First-principles data

Q: What does DFT (PBEsol) give for a (001) film of Ni4ZnO5 (about 7 Å thick ({110} on the underlying cubic axes), with Mn for the outermost Ni)?
A: The mean NN distance is 2.050 Å, the z_max − z_min of the atomic positions is 5.947 Å and the distance from a substituted site to the nearest host atom in the film is 2.066 Å.

Task: estimate the DFT (PBEsol) result for a thin (100)-oriented layer of BiIn2Sr (approximately 10 Å thick, indexed in the ordered unit cell, with Al on the outermost In sites).
Answer: mean NN distance 2.945 Å, z_max − z_min of the atomic positions 7.906 Å and distance from a substituted site to the nearest host atom in the film 2.783 Å

Task: estimate the r2SCAN meta-GGA result for GaOsNbMg (110) [F-43m, #216] (thickness t = 11.0 Å).
Answer: mean NN distance 2.630 Å, vertical distance between the film's topmost and bottommost nuclei 10.50 Å and minimum nearest-neighbour distance 2.547 Å

Task: estimate the r2SCAN meta-GGA result for Cu2Mg2Ca (010) [C2/m, #12] (thickness t = 8.1 Å).
Answer: mean NN distance 2.606 Å, vertical distance between the film's topmost and bottommost nuclei 5.970 Å and minimum nearest-neighbour distance 2.396 Å